Computed values

With HSE06 on r2SCAN geometries, we obtain for an O atom (bonded to 1 In and 2 Ga; 2.92 Å from the defect) at an O vacancy holding one H (charge +1; as H on metal; the missing O was bonded to 3 Ga; nearest metals Ga at 1.8 Å, Ga at 2.0 Å, Ga at 2.1 Å, Ga at 3.1 Å and Ga at 3.6 Å) in a-InGaO (In:Ga = 1:5) (remark: such values missed their lab check; a learned potential made the glass) an electric quadrupole coupling constant C_Q of the O-17 nucleus of 5.28 MHz. Calculations on an O atom (bonded to 2 In and 1 Ga; 3.68 Å from the defect) at an O vacancy holding two H (charge +2; as one H on metal and a hydroxyl; the missing O was bonded to 2 In and 2 Ga; nearest metals Ga at 1.8 Å, Ga at 1.9 Å, In at 2.7 Å, In at 3.2 Å and Ga at 3.5 Å) in a-InGaO (In:Ga = 2:1) with r2SCAN (remark: such values missed their lab check; a learned potential made the glass; includes a lasting rearrangement of the glass) yield an electric quadrupole coupling constant C_Q of the O-17 nucleus of 5.38 MHz and an EFG tensor asymmetry of 0.17. Calculations on an O atom (bonded to 2 In and 1 Ga at 1.85 to 2.15 Å) in amorphous In-Ga-Zn oxide (In:Ga:Zn = 3:2:1) (defect-free, quenched sample 7) with LAK on r2SCAN geometries (remark: such values missed their lab check; a learned potential made the glass) yield an electric quadrupole coupling constant C_Q of the O-17 nucleus of 5.21 MHz. Calculations on an O atom (bonded to 2 Ga and 1 Zn; 3.35 Å from the defect) at interstitial H (charge +1; as a hydroxyl; nearest metals Zn at 2.4 Å, Ga at 2.4 Å, Ga at 2.6 Å, Zn at 2.6 Å and Ga at 2.8 Å) in a-GaZnO (Ga:Zn = 2:1) with r2SCAN (remark: such values missed their lab check; a learned potential made the glass; includes a lasting rearrangement of the glass) yield an electric quadrupole coupling constant C_Q of the O-17 nucleus of 5.40 MHz and an EFG tensor asymmetry of 0.21. With HSE06 on r2SCAN geometries, we obtain for an O atom (bonded to 1 In and 3 Zn; 3.51 Å from the defect) at an O vacancy (charge +2; the missing O was bonded to 2 In and 2 Zn; nearest metals Zn at 2.1 Å, In at 2.4 Å, Zn at 2.5 Å, In at 2.7 Å and In at 3.2 Å) in a-InZnO (In:Zn = 2:1) (remark: such values missed their lab check; a learned potential made the glass; the sign means little, as η is near 1) an electric quadrupole coupling constant C_Q of the O-17 nucleus of -2.42 MHz.